DFT results

P-62m Pd2Si(11-21) on F-43m ZnTe(110)
functional: r2SCAN+rVV10 with HSE06 band edges
remark: this method failed a lab check: a barrier's change between two metals on one substrate
electron Schottky barrier: 1.23 eV
hole Schottky barrier: 0.802 eV

TeO2(101) with a Cu2SnTe3(010) overlayer
functional: r2SCAN+rVV10 with HSE06 band edges
remark: this method failed a lab check: a barrier's change between two metals on one substrate
electron Schottky barrier: 1.34 eV
hole Schottky barrier: 2.78 eV